DD-PBE0 on HSE06 geometries run on monoclinic zirconium oxide (P2₁/c), point defect Mo(Zr), charge +1, spin 1/2, about C1 symmetry, nucleus: Zr with 7 O at 2.03 to 2.28 Å, 3.32 Å from the atom with the most spin (remark: hardly checked against measurements for such a metal; the isotropic part is numerically unsure by about 3 MHz; the isotropic part lacks core polarization) finished: ⁹¹Zr isotropic hyperfine coupling constant = -5.35 MHz